Calculated properties

- interstitial Ge atom in amorphous hydrogenated silicon nitride, a-SiN:H, containing 20 at.% H, charge +4, mean over cells' lowest sites: r²SCAN (remark: this method missed its lab check; the glass is a bond-switching model; the guest binds to a flaw of the glass in some cells) distance from Ge to its nearest atom 1.79 Å
- cobalt (Co) in No. 194, Ge on Co's site at the basal ⟨a⟩ edge dislocation, Burgers vector 1/3⟨11-20⟩, line along ⟨1-100⟩, glide plane (0001), one defect per 8.7 Å of line: RPBE distance from Ge to its nearest atom (at the core) 2.45 Å, Löwdin charge of Ge (at the core) -0.84 e, Hirshfeld moment of Ge (at the core) 0.09 μB, distance of its best site from the core's centre 3.1 Å, excess Voronoi volume of its best site in the clean core 6.3 %
- iridium (Ir) in No. 225, Ge on Ir's site at the 1/2⟨110⟩ 60° dislocation, Burgers vector 1/2⟨110⟩, line along ⟨110⟩, glide plane (111), one defect per 8.1 Å of line: GGA-PBEsol distance from Ge to its nearest atom (at the core) 2.55 Å, Löwdin charge of Ge (at the core) -0.39 e, distance of its best site from the core's centre 4.3 Å, excess Voronoi volume of its best site in the clean core 8.2 %
- AlAs in F-43m, Ge on As's site at the antiphase boundary on (110), after sliding sideways from the ideal structure, charge -1: r²SCAN distance from Ge to its nearest atom (on the site nearest the fault plane) 2.443 Å, distance from Ge to its nearest atom (far from the fault) 2.413 Å
- zirconium (Zr) in No. 194, Ge on Zr's site at the I2 stacking fault on (0001): r²SCAN distance from Ge to its nearest atom (on the site nearest the fault plane) 3.084 Å, distance from Ge to its nearest atom (far from the fault) 3.083 Å, relaxation volume (far from the fault) -12.2 Å³
- copper (Cu) in No. 225, Ge on Cu's site at the 1/2⟨110⟩ 60° dislocation, Burgers vector 1/2⟨110⟩, line along ⟨110⟩, glide plane (111), one defect per 7.6 Å of line: GGA-PBEsol distance from Ge to its nearest atom (in the bulk) 2.54 Å, Löwdin charge of Ge (in the bulk) -1.18 e
- tungsten (W) in No. 229, Ge on W's site at the 1/2⟨111⟩ edge dislocation, Burgers vector 1/2⟨111⟩, line along ⟨112⟩, glide plane (110), one defect per 7.7 Å of line: GGA-PBEsol distance from Ge to its nearest atom (in the bulk) 2.75 Å, Löwdin charge of Ge (in the bulk) -0.43 e